Calculated properties

Q: What does DFT (r2SCAN) give for Zn2SnO4 (P4122) with Ge on 6.25% of the Zn sites (1.5×10²¹ cm⁻³) (periodic array of neutral dopants, site beside 4 O, at the undoped r2SCAN lattice, site symmetry 2, no spin-orbit coupling) (remark: not checked against measurements; another form is close in energy, and other methods may prefer it)?
A: The calculated mean energy of the Ge s level in the gap above the valence band edge is 1.76 eV, the calculated bottom of the Ge s in-gap level, above E$_{VBM}$ is 1.65 eV, the calculated upper band edge of the Ge s-derived gap state, measured from the VBM is 1.82 eV, the occupancy of the Ge s gap level is 100 % and the fraction of the Ge s level in the band gap residing on Ge is 28 %.